Within r2SCAN, BiZrCaKO6 (F-43m) is found to have an effective mass of electrons of 0.35 m₀.